r2SCAN meta-GGA gives CsBiNb2O7 [P4/mmm] a directionally averaged hole effective mass (harmonic mean) of 1.071 m0.
DFT (PBEsol) gives MgCdS2 [R3m] (-1% biaxial strain in the (0001) plane) a directionally averaged hole effective mass (harmonic mean) of 0.450 m0, an E(ε) − E(0) of 1.657 meV/atom and an average in-plane stress (σxx + σyy)/2 (tensile > 0) of -1.022 GPa.
r2SCAN meta-GGA predicts that MgCdTe2 [P3m1] (biaxially strained by +1.5% in the (0001) plane) has a directionally averaged hole effective mass (harmonic mean) of 0.333 m0.
DFT (PBEsol) gives defect chalcopyrite mercury selenogallate [I-4] (biaxially strained by -1% in the (001) plane) a directionally averaged hole effective mass (harmonic mean) of 0.208 m0, an E(ε) − E(0) of 0.853 meV/atom and an average in-plane stress (σxx + σyy)/2 (tensile > 0) of -0.455 GPa.
TPSS gives SrAl2ZrO6 [P4/mmm] a directionally averaged hole effective mass (harmonic mean) of 0.795 m0.
AM05 predicts that GeSi5 [Pmma] (at 4.5 GPa) has a directionally averaged hole effective mass (harmonic mean) of 0.208 m0.
mBJ gives lithium strontium orthosilicate [P3_121] (shear strain of +3.38% between the [11-20] and [1-100] directions) (remark: doubtful) a directionally averaged hole effective mass (harmonic mean) of 4.000 m0.
PBE+D3(BJ) gives Ga2SeS [P3m1] (ε_[11-20] = +1%, uniaxial) a directionally averaged hole effective mass (harmonic mean) of 0.281 m0, an E(ε) − E(0) of 0.559 meV/atom and a uniaxial stress (tension positive) of 0.880 GPa.
DFT (PBEsol) gives Pb3Zn2S3Se2 [R3m] (constrained to the Cd3Zn2S3Se2 lattice) (remark: doubtful: a control may not isolate what it is meant to, or may not be quite as described) a directionally averaged hole effective mass (harmonic mean) of 0.779 m0.
PBE+D3(BJ) gives W4Se5Te3 [Cm] (remark: doubtful) a directionally averaged hole effective mass (harmonic mean) of 1.107 m0.
DFT (PBEsol) gives a sheet of In6Se5S (remark: doubtful) a directionally averaged hole effective mass (harmonic mean) of 4.019 m0.
r2SCAN meta-GGA gives disilver carbonate [P-1] (constrained to the Na2CO3 lattice) a directionally averaged hole effective mass (harmonic mean) of 1.349 m0.
DFT (PBE) predicts that H4MnO2BrCl [Cm] (remark: doubtful) has a directionally averaged hole effective mass (harmonic mean) of 2.060 m0.
AM05 gives delafossite YCuO2 [R-3m] (at 1.5 GPa) (remark: doubtful) a directionally averaged hole effective mass (harmonic mean) of 1.566 m0.
PW91 predicts that a sheet of Mo2SeS3 (in-plane strain: -0.8%, biaxial) has a directionally averaged hole effective mass (harmonic mean) of 0.616 m0.
DFT (PBE) predicts that ZrSiC2 [P6_3mc] has a directionally averaged hole effective mass (harmonic mean) of 0.681 m0.
DFT-LDA predicts that Ge2Ga2O5 [P-3m1] has a directionally averaged hole effective mass (harmonic mean) of 1.032 m0.
DFT (PBEsol) gives zinc silicon nitride [P3m1] a directionally averaged hole effective mass (harmonic mean) of 0.616 m0.
DFT (PBEsol) gives KLi2F3 [Immm] (at 4.5 GPa) (remark: doubtful) a directionally averaged hole effective mass (harmonic mean) of 3.015 m0.
DFT-LDA predicts that GaAl3P2As2 [Pm] (+2.4% uniaxial strain along [001]) has a directionally averaged hole effective mass (harmonic mean) of 0.242 m0.
DFT (PBE) gives AgHgAsS3 [Cc] (biaxially strained by +0.5% in the (001) plane) a directionally averaged hole effective mass (harmonic mean) of 1.172 m0, an E(ε) − E(0) of 0.178 meV/atom and an average in-plane stress (σxx + σyy)/2 (tensile > 0) of 0.355 GPa.
DFT-LDA gives InGaO3 [Cm] (ε_[010] = +2%, uniaxial) (remark: doubtful) a directionally averaged hole effective mass (harmonic mean) of 0.693 m0.
DFT (PBEsol) gives Ba2SnTiO6 [Amm2] (ε_[001] = +1.5%, uniaxial) (remark: doubtful) a directionally averaged hole effective mass (harmonic mean) of 1.154 m0.
DFT (PBE) gives InGaZnO4 [R3m] (+2% biaxial strain in the (0001) plane) (remark: doubtful) a directionally averaged hole effective mass (harmonic mean) of 1.868 m0.
DFT (PBEsol) predicts that BAl2As2Sb [Imm2] has a directionally averaged hole effective mass (harmonic mean) of 0.206 m0, a Voigt–Reuss–Hill shear modulus of 47.63 GPa and an E_VRH of 119.2 GPa.
DFT-LDA gives Ga3AlO6 [Cm] (-1.5% biaxial strain in the (001) plane, other dimensions held) a directionally averaged hole effective mass (harmonic mean) of 2.815 m0.
DFT (PBEsol) predicts that orthorhombic lanthanum dititanate [Cmc2_1] (remark: doubtful) has a directionally averaged hole effective mass (harmonic mean) of 3.884 m0.
DFT (PBE) gives Mg8S4Se3Te [P3m1] (biaxially strained by +0.75% in the (0001) plane) a directionally averaged hole effective mass (harmonic mean) of 0.486 m0, an E(ε) − E(0) of 0.763 meV/atom and an average in-plane stress (σxx + σyy)/2 (tensile > 0) of 0.645 GPa.
DFT-LDA predicts that MgZn3O4 [Cc] (-3% equibiaxial strain in (001), other strain components zero) has a directionally averaged hole effective mass (harmonic mean) of 0.766 m0, an E(ε) − E(0) of 21.50 meV/atom and an average in-plane stress (σxx + σyy)/2 (tensile > 0) of -10.56 GPa.
DFT (PBE) gives HfSiC2 [Cm] a directionally averaged hole effective mass (harmonic mean) of 1.099 m0.
PBE+D3 gives Sn3GeSi2N8 [Pm] (biaxially strained by -2.4% in the (001) plane) (remark: doubtful) a directionally averaged hole effective mass (harmonic mean) of 1.647 m0.
r2SCAN meta-GGA predicts that MnSe2O6 [P2_1/c] (ε_[001] = +3%, uniaxial) (remark: doubtful) has a directionally averaged hole effective mass (harmonic mean) of 3.283 m0.